DFT results

At the RPBE at r2SCAN's lattice level, a nearest-neighbor Zr_La–Hᵢ pair in hexagonal lanthanum(III) oxide (P-3m1, No. 164) (charge 0, C1 but nearly Cs symmetry, local vibrational mode: the 3rd highest of 5) (remark: the structure may be metastable in r2SCAN) shows a harmonic mode frequency ω (70-site supercell, Brillouin zone sampled at one point) of 781 cm⁻¹.